Computed values

Q: What does r2SCAN meta-GGA give for neutral Co on the Si site (Co_Si) (next to 4 Co, 2 Ge, 4 Ru and 4 Si) in Ru3Co3Ge2Si4 in Amm2, No. 38 (36-atom cell) (remark: doubtful: the result may have an error that comes from the set-up or the analysis)?
A: The mean outward displacement of first-shell atoms from the defect site is 0.009 angstrom.

Q: What does HSE06+D3(BJ) give for a Bi-on-Se substitution (Bi_Se) (site 3 of 4) in ordered In0.75Ga0.25Se in R3m, No. 160 (1 in 16) (remark: doubtful: it includes the strain energy of another functional's geometry)?
A: The substitution energy is 2.16 eV.

Q: What does DFT-LDA give for a neutral missing Mg atom (v_Mg) (site 1 of 3) in Mg3CdSn2O6 in Pm, No. 6 (24-atom cell, from the pure elements) (remark: doubtful: it includes the strain energy of another functional's geometry)?
A: The ΔE_f is 4.41 eV.

Q: What does DFT-LDA give for HgZn2SSe2 in I-4m2, No. 119?
A: The computed band gap E_g is 0.21 eV.

Task: estimate the r2SCAN meta-GGA result for Ni2ZnAl2 in P-3m1.
Answer: formation energy -0.45 eV atom⁻¹

Q: What does r2SCAN meta-GGA give for a neutral As interstitial (As_i) in Sr2PdNi3As4 in P-4m2, No. 115 (30-atom cell)?
A: The max. displacement of host atoms is 1.515 angstrom.

Task: estimate the r2SCAN meta-GGA result for neutral Ta on the Al site (Ta_Al) in TiTa5Al2C4 in P-3m1, No. 164 (48-atom cell).
Answer: mean density of states in a window of roughly ±0.4 eV centred on E_F 0.273 states/eV per atom

Task: estimate the BEEF-vdW result for a Ca-on-Ba substitution (Ca_Ba) in BaSi2 in P4_332, No. 212 (1 in 16) (remark: doubtful: it includes the strain energy of another functional's geometry).
Answer: substitution energy 0.29 eV